Computed values

formula & symmetry & case & theory & ΔE_f [eV atom⁻¹] & observed \\
\hline
Ir2AlSb3Te2 & No. 7 & - & r2SCAN & -0.43 & - \\
CuBeGaSe3 & Cm & - & HSE06 & -0.71 & - \\
Y2Fe3Co & No. 166 & - & r2SCAN & -0.05 & - \\
AlBN2 & No. 122 & - & r2SCAN & -1.23 & - \\
BeSiSb2 & Pna21 & - & r2SCAN & 0.04 & - \\
Tl2Ni2(SO4)3 & P213 & - & r²SCAN+U & -1.50 & - \\
β-SbBr3 & - & - & r²SCAN+rVV10 & -0.66 & SbBr3 (orthorhombic): formation enthalpy -259.4 kJ/mol, or -0.6721 eV/atom (298 K) \\
TcGe & No. 198 & - & r2SCAN & -0.16 & - \\
Zr3Te2I6 & No. 164 & - & r²SCAN+rVV10 & -1.07 & - \\
Mg2SiO4 & No. 164 & - & r2SCAN & -3.01 & Mg2SiO4 (olivine, Pnma): formation enthalpy -508.2 kcal/mol (298 K) \\
Dy7ScMo6O30 & No. 148 & nonmagnetic calculation & r²SCAN+U & -2.93 & - \\
Ag4NiMnAl2O8 & No. 10 & - & r²SCAN+U & -1.70 & - \\
PbICl & Pnma & - & rev-vdW-DF2 & -0.99 & - \\
PaO2Br & No. 63 & - & r2SCAN & -3.26 & - \\
Fe2O3 & No. 36 & - & r²SCAN+U & -1.56 & Fe2O3 (R-3c): formation enthalpy -824.2 kJ/mol \\
Co13Al11 & No. 123 & - & r2SCAN & -0.47 & - \\
Ge3NbN5 & No. 164 & - & r2SCAN & -0.34 & - \\
Al2CTe & No. 122 & - & r2SCAN & -0.26 & - \\
Mg3AsP & No. 148 & - & HSE06+D3 & -0.70 & - \\
CdAl22SiSb24 & No. 111 & - & r²SCAN+rVV10 & -0.19 & - \\
Rh11VO18 & No. 143 & - & r²SCAN+U & -1.10 & - \\
CdGa6As4Se4 & F-43m & - & r²SCAN+rVV10 & -0.49 & - \\
LiIn3AlGeSb3 & No. 8 & - & r2SCAN & -0.26 & - \\
NaTlSe & No. 216 & - & r²SCAN+rVV10 & -0.69 & - \\
pyrite-type CdSe2 & No. 205 & - & HSE06 & -0.44 & - \\
Mg2TiS4 & No. 74 & - & rev-vdW-DF2 & -1.41 & - \\
TlCo4NbO7 & No. 186 & - & r²SCAN+U & -1.68 & - \\
ZrTiO4 & No. 7 & - & r²SCAN+rVV10 & -3.58 & ZrTiO4 (Pbcn): formation enthalpy -2024.1 kJ/mol (298 K) \\
BaGeO3 & No. 185 & - & r2SCAN & -2.40 & - \\
BaSrMgMoO6 & No. 216 & - & r2SCAN & -2.90 & - \\
KSi2As3 & No. 15 & - & r2SCAN & -0.35 & - \\
LiNbO3-type FeInO3 & - & - & r²SCAN+U & -1.79 & - \\